With BLYP, we obtain for a (10$\bar{1}$1) surface slab of SnFe$_{3}$Ge (slab thickness of about 8 Å, indexed in the ordered cell, Fe atoms nearest the surface replaced with Ru) a magnetization M of 1.00 Bohr magnetons per atom.
Calculations on a (110) slab of Ir$_{8}$Ti in I4/mmm, no. 139 (5.7 Å slab) with DFT (PBEsol) yield a calculated electronic band gap of 0.00 eV.
With N12, we obtain for a (110) surface slab of PdPtZrSc (~9 Å thick) a vacuum work function of 3.30 eV.
Calculations on a (11$\bar{2}$0) slab of GaV$_{2}$C MAX phase (4.4 Å slab) with DFT (PBEsol) yield a γ$_{surf}$ of 2.81 J m-2.
With DFT (PBEsol), we obtain for $\mathrm{Ni_{Pd}}$ in PdLa$_{2}$Ge$_{2}$ in C2/m, no. 12 (substituted fraction x = 1/6) an electronic DOS in a window of about ±0.4 eV centered on the Fermi energy of 0.682 states/eV per atom.
Calculations on a (110) slab of La$_{2}$MgO$_{4}$ in Cmce, no. 64 (5.0 Å slab) with hybrid DFT (HSE06) yield a calculated electronic band gap of 4.09 eV.
With EAM (force field), we obtain for a (110) slab of Cu$_{2}$AgPt in P4/mmm, no. 123 (5.9 Å slab) a γ$_{surf}$ of 1.69 J m-2.
With HSEsol, we obtain for a two-dimensional structure of silicon monotelluride in C2, no. 5 (1L) a calculated electronic band gap of 1.06 eV. Measurements on bulk SiTe (amorphous) find an optical gap of 1.24 eV (mobility edge to mobility edge transition, pump-probe reflectivity).
Calculations on Al$_{2}$Lu$_{6}$N in Fm$\bar{3}$m, no. 225 with DFT (PBEsol) yield a highest zone-center phonon frequency of the computed cell of 425.3 cm-1, a VRH Poisson's ratio of 0.219, a longitudinal wave velocity of the polycrystalline aggregate of 3.868 km s⁻¹, an isotropic aggregate V$_{S}$ of 2.321 km s⁻¹ and a Debye temperature from elastic constants of 274.8 K.
Calculations on a (100) slab of Ga$_{2}$Ca$_{3}$Ge$_{2}$ in Immm, no. 71 (10.1 Å slab) with PET-OMat-S (machine-learned potential) yield a γ$_{surf}$ of 0.86 J m-2.
Calculations on Ru$_{2}$WV$_{3}$ in Cmmm, no. 65 with HSEsol yield an electronic DOS in a window of about ±0.4 eV centered on the Fermi energy of 0.707 states/eV per atom.
Calculations on PdNi$_{3}$Co$_{4}$Fe$_{2}$ in P1, no. 1 with PET-OMat-S (machine-learned potential) yield a formation energy per atom of 0.02 eV/atom.